## Mo(110) (clean surface), surface Mo atom (bonded to 10 Mo, and to 2 C of the adsorbate; level with the adsorbate-free surface's top heavy atom) beside intact adsorbed hexafluorobutadiene, coverage 0.89 per nm²
r²SCAN on r²SCAN+rVV10 geometries results
remark: at best metastable, as a reacted form is lower
ground-state Bader charge of Mo: 0.29 e
q_Bader(Mo) with the core hole (hole charge included): -0.18 e